MgHf3N4 (Pm-3m) was studied in r2SCAN, from the Fermi surface, where its mean plasma frequency equals 6.71 eV. Mg2BeTa6O11 (P3m1) was studied in r2SCAN, where its bulk modulus equals 210 GPa. Within r2SCAN, C14 Laves phase ScTc2 is found to have an energy of formation of -0.32 eV/atom. Within r2SCAN+D4, WTe2O7 (Pmn2_1) is found to have a density of 5.82 g/cm³ and an energy above competing phases of 65 meV/atom. CrTiNbO6 (P312) was studied in r2SCANh, where its theoretical band gap equals 2.95 eV. A (001) slab of NdHf3S6 (C2/m) was studied in r2SCAN+rVV10, where its work function equals 2.19 eV. Within r2SCAN, rock-salt AlN is found to have a static permittivity of 17.9. As measured, AlN (2H, P63mc) has a static permittivity of 8.5. Within r2SCAN+rVV10, the (120) surface of InAl4As5 (I-4) is found to have an ionization energy of 5.55 eV. Within r2SCAN+rVV10, Mg2CdAs2 (P3m1) is found to have an energy of formation of -0.55 eV/atom. Ba2CdAsP (Cmc2_1) was studied in phonons at Γ and the response to a field (r2SCAN+rVV10), where its static permittivity, as AMSET was given it equals 17.0 and its polar phonon's effective energy equals 24 meV. Ag2HgZn2 (P4/mbm) was studied in r2SCAN+rVV10, where its volume equals 16.8 Å³/atom. Within r2SCAN+rVV10, Ge3Sb4Te3 (R3m) is found to have a shear modulus of 24 GPa and a Young's modulus of 57 GPa. CuAu3O6 (P1) (temperature: 900, bands: hse06, carriers: electrons, doping: 19) was studied in strained cells' levels (r2SCAN, without spin-orbit coupling), where its electrons' deformation potential equals 3.0 eV. Within r2SCAN, a (11-21) slab of Ba6Mg12Bi11Sb (P31m) is found to have a surface energy of 0.51 J/m2. Mg5Bi2Sb8 (I4_122) was studied in r2SCAN+rVV10, where its bulk modulus equals 33 GPa. Within r2SCAN+U, Sr3LaAgMn2O9 (P321) is found to have a theoretical least direct gap of 2.05 eV.